[DFT (LDA)] r-BN (R3m), sheet, 2 layers: hole eff. mass (directional harmonic avg.) = 1.335 m₀
[PBE+D4] orthorhombic ZnCd3S2Te2 (Cmm2): hole eff. mass (directional harmonic avg.) = 0.184 m₀
[DFT-PBE] tetragonal ZrHfSiGeO8 (I-4m2): hole eff. mass (directional harmonic avg.) = 2.905 m₀, mixing energy relative to HfZrSi2O8 and HfZrGe2O8 in the I-4m2 structure = 5.787 meV per atom
[DFT (r2SCAN)] monoclinic Ga2Cd3GeO8 (Cm) (remark: doubtful): hole eff. mass (directional harmonic avg.) = 1.286 m₀
[DFT (r2SCAN)] cubic KCs3F4 (Pm-3m) (remark: doubtful): hole eff. mass (directional harmonic avg.) = 1.802 m₀
[DFT-PBEsol] trigonal Ga2AlIn3N6 (P31m): hole eff. mass (directional harmonic avg.) = 0.251 m₀, Voigt–Reuss–Hill shear modulus = 72.52 GPa, Hill-averaged Young's modulus = 188.5 GPa, maximum zone-centre vibrational frequency of the computational cell = 691.6 cm-1, mixing energy relative to InGaN2 and InAlN2 in the P3m1 structure = -0.703 meV per atom, ν_VRH = 0.300
[DFT (r2SCAN)] tetragonal Zr4HfO10 (I4/m) (remark: doubtful): hole eff. mass (directional harmonic avg.) = 0.711 m₀
[PBE+D3(BJ)] tetragonal KCs5Te2H2 (I4/mmm): hole eff. mass (directional harmonic avg.) = 0.592 m₀, Voigt–Reuss–Hill shear modulus = 10.21 GPa, Hill-averaged Young's modulus = 24.31 GPa, maximum zone-centre vibrational frequency of the computational cell = 776.4 cm-1, ν_VRH = 0.191, longitudinal wave speed c_L in a polycrystal = 2.563 km s⁻¹